First-principles data

We ran DFT (r2SCAN) on U2Os2Zn in #71 and found that its unscreened Drude plasma frequency ħω_p is 3.23 eV, its smallest eigenvalue of the unscreened plasma frequency tensor is 2.87 eV, its first (lowest) plasmon energy is 15.22 eV, its solar absorptivity of the opaque material is 41 %, its fraction of daylight transmitted by a 10-nm-thick film is 16 % and its hyperbolic bandwidth is 0.00 eV.
We ran r2SCAN+rVV10 on SrCoZnP in P4/nmm and found that its bulk elastic modulus is 59 GPa.
We ran r2SCAN+rVV10 on La4C2Cl5 in Immm and found that its G-modulus is 25.5 GPa, its Young's modulus of elasticity is 64.7 GPa, its Poisson's ratio ν is 0.27, its crystallographic density D_x is 4.67 g/cc, its bulk modulus is 46.0 GPa and its universal anisotropy factor A_U is 0.82.
We ran r2SCAN + spin-orbit coupling on RaS in #225 and found that its valence-band split-off energy is 0.61 eV, its VB spin splitting is 0.00 meV, its spin-splitting coefficient α_VB is 0.00 eV Å, its SOC-induced conduction-band spin splitting is 0.00 meV and its k-linear conduction-band spin-splitting coefficient is 0.00 eV Å.
We ran r2SCAN+rVV10 on K4U3S10 in #107 and found that its DOS at the Fermi level (SOC included) is 0.38 per eV per atom.
We ran r2SCAN+rVV10 on Cs2PbZn2S4 in C2/m and found that its distance between the nearest zinc and sulfur atoms is 2.27 angstrom, its distance between the nearest lead and sulfur atoms is 2.94 angstrom and its distance between the nearest cesium and sulfur atoms is 3.47 angstrom.
When TiP3O9 in #9 is calculated with hybrid DFT (HSE06), the calculated energy band gap is 3.11 eV.
We ran DFT (r2SCAN) on La2Pt4AuP3 in #115 and found that its L* (CIELAB colour) is 74, its redness (a*) is -2, its b* (CIELAB color) is -1 and its C* value in CIELAB color space is 2.
We ran DFT (r2SCAN) on Ta2FeRu5B2 in P4/mbm and found that its number of electrons in occupied 5d states per Ta atom is 3.7, its occupied Ta 5d band center relative to the Fermi level is -3.14 eV, its number of electrons in occupied 3d states per Fe atom is 6.4, its occupied Fe 3d band center relative to the Fermi level is -3.62 eV, its number of electrons in occupied 4d states per Ru atom is 7.3 and its occupied Ru 4d band center relative to the Fermi level is -3.16 eV.
We ran r2SCAN+rVV10 on La8P3Se4S in R-3m and found that its volume-normalised absorption cross-section of a small spherical particle in water over 400–700 nm is 9.8 μm²/μm³ and its volume-normalised absorption cross-section of a small spherical particle in water over 700–1350 nm is 28 μm²/μm³.
We ran DFT (r2SCAN) on RbLi4NbO5 in #2 and found that its hole effective mass along [100] is 1.3 m_e and its effective hole mass at 10 degrees from the direction perpendicular to the a–c plane is 22 m_e.
When La2Ni4P3 in #119 is calculated with DFT (r2SCAN), the number of electrons in occupied 3p states per P atom is 3.8 and the occupied P 3p band center relative to the Fermi level is -4.26 eV.
We ran DFT (r2SCAN) on Ba4Ni3C5 in #12 and found that its optical reflectivity R at 450 nm is 32 %, its optical reflectivity R at 550 nm is 34 %, its optical reflectivity R at 633 nm is 35 % and its optical reflectivity R at 650 nm is 35 %.
When Sr2U3S8 in #12 is calculated with r2SCAN+rVV10, the Drude plasma frequency is 0.50 eV, the r.m.s. Fermi speed is 1.01 ×10⁵ m/s, the electrical resistivity times electron MFP is 232 ×10⁻¹⁶ Ω m², the minimum plasma frequency is 0.06 eV, the highest plasma frequency ω_p in any direction is 0.78 eV and the product of bulk resistivity and mean free path (ρ_0λ) along the optimal axis is 108 ×10⁻¹⁶ Ω m².
When CuCoCr4S8 in #216 is calculated with DFT (r2SCAN), the Drude plasma frequency is 1.55 eV, the r.m.s. Fermi speed is 1.76 ×10⁵ m/s, the electrical resistivity times electron MFP is 40.5 ×10⁻¹⁶ Ω m² and the current spin polarisation P is 17 %.
When Tl2CrF5 in #123 is calculated with r2SCAN+U, the electron effective mass in the ab plane is 5.1 m_e and the electron effective mass along [001] is 0.57 m_e.